Calculated properties

Task: estimate the PBEsol on r²SCAN+rVV10 geometries result for perovskite (BaZrO$_3$)_8 containing 1 Zr-site Ta and 1 O-site N (lowest-energy config. found, stress = 0, SG P4, pseudocubic a ≤ b ≤ c) (remark: not checked against measurements; its symmetry isn't settled).
Answer: a-axis Born effective charge averaged over the Ta atoms 6.54 e, average Ta Born charge Z* parallel to b 6.54 e, average c-axis Born charge of tantalum 7.28 e, a-axis Born effective charge averaged over the O atoms -3.03 e, average O Born charge Z* parallel to b -3.03 e and average c-axis Born charge of oxygen -2.90 e

Task: estimate the PBEsol on r²SCAN+rVV10 geometries result for Gd/Ta co-substituted anatase TiO$_2$ with 1 Gd and 1 Ta on the Ti sublattice per 16 f.u. (energetically preferred among sampled configurations, mechanically free, P1 structure, axes a ≤ b of the anatase parent cell) (remark: not checked against measurements).
Answer: a-axis Born effective charge averaged over the Ta atoms 7.30 e, average Ta Born charge Z* parallel to b 6.95 e, average c-axis Born charge of tantalum 6.95 e, a-axis Born effective charge averaged over the O atoms -3.11 e, average O Born charge Z* parallel to b -3.12 e and average c-axis Born charge of oxygen -2.75 e